Computed values

## Janus SnSSe in P3m1, -1.6% biaxial strain in the (0001) plane
PBE+D3(BJ) results
volume: 23.6 Å³/atom